First-principles data

crystal & symmetry & case & theory & result \\
\hline
monoclinic Si$_{4}$B$_{2}$As$_{4}$O$_{17}$ & Cm & gap: G0W0 & the Bethe-Salpeter equation (on r²SCAN's bands, from G0W0's gap) & calculated energy of the lowest optically active exciton (with E$_{g}$ from G0W0) 5.32 eV \\
Cs2AgYCl6 & Fm-3m & - & r²SCAN+rVV10 & ρ$_{calc}$ 3.74 g/cm³; signed distance to the hull of all other phases (positive above) -17 meV atom⁻¹; E$_{coh}$ per atom 3.93 eV/atom \\
ZrSiTe & P4/nmm & - & DFT (r2SCAN) & ΔE$_{f}$ -0.90 eV/atom \\
rhombohedral ordered Ga$_{0.5}$Al$_{0.5}$As & R3m & - & r²SCAN+rVV10 & ρ$_{calc}$ 4.53 g/cm³; signed distance to the hull of all other phases (positive above) 2 meV atom⁻¹; E$_{coh}$ per atom 3.75 eV/atom \\